Simulation summary

Calculations on C14H18Cl2N2O2 (P-1) with r²SCAN+rVV10 yield a field gradient Vzz (O) of -14.9 ×10²¹ V/m², a field gradient's asymmetry (O) of 0.29, a quadrupole coupling size (O) of 9.24 MHz, a highest NQR line (O) of 2.73 MHz, a field gradient Vzz (N) of -7.00 ×10²¹ V/m² and a field gradient's asymmetry (N) of 0.36.
With hybrid DFT (HSE06), we obtain for CuFeBr4 (C222_1) a sizes of the largest moments within atomic spheres (Fe) of 3.90 μB and a sizes of the largest moments within atomic spheres (Br) of 0.13 μB.
With r²SCAN+rVV10, we obtain for C6H11ClNO2Rh (P-1) a bulk modulus of 10 GPa.
Calculations on LaCeBe26 (F432) with DFT (r2SCAN) yield a states at the Fermi level of 0.28 per eV per atom.
With DFT (r2SCAN), we obtain for ThRhSi3 (I4mm) an elastic constant (C11) of 214 GPa, an elastic constant (C12) of 99.0 GPa, an elastic constant (C13) of 102 GPa, an elastic constant (C33) of 223 GPa, an elastic constant (C44) of 72.7 GPa and an elastic constant (C66) of 71.7 GPa.
With r²SCAN+rVV10, we obtain for Sc2GeTe4 (C2/m) an elastic constant (C46) of 2.1 GPa.
Calculations on Pt3IrS8 (R-3m) with r²SCAN+rVV10 yield a reflectance (450 nm) of 41 %, a reflectance (550 nm) of 37 %, a reflectance (633 nm) of 35 % and a reflectance (650 nm) of 34 %.
Calculations on Ba3Mo2O6N2 (R-3m) with DFT (r2SCAN) yield an electrons per atom (filled shells, N 2p) of 4.0 and a band centre from the valence band top (filled shells, N 2p) of -1.04 eV.
With r²SCAN+rVV10, we obtain for Rb2Li2TeSe (P4mm) an energy of formation of -1.31 eV/atom.
Calculations on BaBiO(BO3) (C2/m) with r²SCAN with spin–orbit coupling yield a r2SCAN gap with the coupling of 3.31 eV.
Calculations on Pb2NdAl3O8 (Pn-3m) with DFT (r2SCAN) yield an energy of formation of -2.80 eV/atom.
With r²SCAN+rVV10 shifted to the HSE06 gap, we obtain for Tl3Ac2UTe6 (C2/m) a refractive index at long wavelengths of 2.77, an electronic permittivity of 7.69, a refractive index at 589 nm of 2.96, a birefringence at long wavelengths of 0.072, a birefringence at 589 nm of 0.073 and an onset of direct absorption at 1 per μm of 1.78 eV.